Computed values

an O vacancy in amorphous InGaZnO4 (cooled at 270 K/ps), mean over samples by HISS (remark: a learned potential made the glass; not checked against measurements) -> defect level +2/0 below E$_C$ (positive = below the CBM), with each charge state at its minimum-energy site 0.17 eV